Computed values

Task: estimate the PBE result for murdochite-type Ni₆MnO₈ in Fm3̄m, cubic (-1% [110] uniaxial strain) (remark: not the ground state).
Answer: electronic density of states near the Fermi level (within about 0.4 eV) 0.484 states/eV per atom, spin polarisation of the electronic states near the Fermi level -13.06 %, largest on-site spin moment 2.736 μ_B, E_strain 0.474 meV atom⁻¹ and uniaxial stress (+ tensile, − compressive) -1.354 GPa

Task: estimate the BLYP result for a sheet of LiF2 (on the lattice of AgF2).
Answer: electronic density of states near the Fermi level (within about 0.4 eV) 0.210 states/eV per atom

Task: estimate the SCAN result for Mg₅Co₉P₇ in P6̄, hexagonal (+2% [0001] uniaxial strain).
Answer: electronic density of states near the Fermi level (within about 0.4 eV) 0.614 states/eV per atom

Q: What does PBEsol give for Hf₅Zr₅Pt₆ in Amm2, orthorhombic (+1% (001) biaxial strain)?
A: The electronic density of states near the Fermi level (within about 0.4 eV) is 0.971 states/eV per atom, the E_strain is 2.549 meV atom⁻¹ and the direction-averaged in-plane stress σ_ip (positive for tension) is 2.248 GPa.